Computed values

bare TiN(100) versus amorphous Si3N4 with 4.3 NH2 and 4.3 NH per nm², initial uptake of bis(ethylcyclopentadienyl)ruthenium after the inhibitor chlorotrimethylsilane (100 Pa; a full layer wherever it stays), precursor at 10 Pa by transition-state theory on optB88-vdW//r2SCAN+rVV10 (no better than guessing on published processes) (remark: r2SCAN+rVV10 missed its lab check on sticking probabilities; first steps on ideal surfaces, not a film's selectivity; one patch of a glass that a learned potential made; the limits are for a further step that takes 1 s or no time; the slab has a lower form; this approach missed its lab check on selectivity) -> lower bound on log10 of the TiN(100):Si₃N₄ uptake-rate ratio at 250 °C 11.6, lower bound on log10 of the TiN(100):Si₃N₄ uptake-rate ratio at 350 °C 9.8, upper-bound log10 uptake-rate ratio TiN(100)/Si₃N₄ at 250 °C 13.9, upper-bound log10 uptake-rate ratio TiN(100)/Si₃N₄ at 350 °C 11.8